According to r²SCAN, Na3CrPu3S8 [R-3m] has a volume of 23.8 Å^3/atom. According to r²SCAN, Ba8 Cu1 Ni2 [C2/m, No. 12] has a volume of 47.9 Å^3/atom.